Calculated properties

Q: What does HSE06 hybrid DFT give for antimony at the tellurium position (site 2 of 5) in Pb5Cd2Se2Te5 [Cm] (on 1 of 15 sublattice sites) (remark: doubtful: it includes the strain energy of another functional's geometry)?
A: The substitution energy is 1.50 eV.

Q: What does HSE06 hybrid DFT give for Ga substituting for Sb in Zr6PtSb2 [P31m] (1 in 12)?
A: The substitution energy is 1.11 eV.

Task: estimate the HSE06 hybrid DFT result for germanium at the aluminum position in Zn7Al [Fm-3m] (on 1 of 4 sublattice sites).
Answer: substitution energy 0.39 eV

Task: estimate the mBEEF result for Si substituting for As in SrCaCu2As2 [P-3m1] (1 in 8) (remark: doubtful: it includes the strain energy of another functional's geometry).
Answer: substitution energy 1.46 eV

Task: estimate the LAK result for gallium at the silicon position in NaAlSi [P4/nmm] (on 1 of 8 sublattice sites) (remark: doubtful: it includes the strain energy of another functional's geometry).
Answer: substitution energy 0.16 eV

Q: What does optB88-vdW give for Au substituting for Zn in CsMg2Zn2As3 [Pmmm] (1 in 8) (remark: doubtful: it includes the strain energy of another functional's geometry)?
A: The substitution energy is 0.62 eV.

Task: estimate the DFT (PBEsol) result for Si substituting for As in Zr3CAs [Cmcm] (1 in 6).
Answer: substitution energy 0.92 eV

Task: estimate the DFT (PBEsol) result for silicon at the germanium position in YGeS [I4/mmm] (on 1 of 10 sublattice sites).
Answer: substitution energy 0.18 eV

Q: What does DFT (PBEsol) give for O substituting for N (site 1 of 6) in Hf3Zr4CN6 [P1] (1 in 12)?
A: The substitution energy is -1.16 eV.

Task: estimate the HSE06 hybrid DFT result for manganese at the chromium position (site 1 of 3) in Cr3HfTi2N6 [P3m1] (on 1 of 12 sublattice sites) (remark: doubtful: the cell isn't fully relaxed).
Answer: substitution energy 0.47 eV

Task: estimate the DFT (PBEsol) result for lanthanum at the calcium position in Sr2CaTaO6 [P21/c] (on 1 of 4 sublattice sites).
Answer: substitution energy -3.10 eV

Task: estimate the SevenNet-0 (machine-learned potential) result for indium at the zinc position in BaPtZn [P63/mmc] (on 1 of 12 sublattice sites).
Answer: substitution energy -0.03 eV

Task: estimate the SevenNet-l3i5 (machine-learned potential) result for Ga substituting for Al (site 1 of 5) in Sr2AuAl7 [P4mm] (1 in 28).
Answer: substitution energy -0.24 eV

Task: estimate the r2SCAN+SOC result for lead at the aluminum position in Sc4Cu2GaAl [R-3m] (on 1 of 4 sublattice sites) (remark: doubtful: it includes the strain energy of another functional's geometry).
Answer: substitution energy -0.01 eV

Q: What does HSE06 hybrid DFT give for mercury at the silver position in La2AgP2O [C2/m] (on 1 of 6 sublattice sites) (remark: doubtful: it includes the strain energy of another functional's geometry)?
A: The substitution energy is 0.90 eV.

Task: estimate the r2SCAN+D3(BJ)-ATM result for phosphorus at the copper position in 2H-copper aluminum oxide [P63/mmc] (on 1 of 8 sublattice sites).
Answer: substitution energy 1.09 eV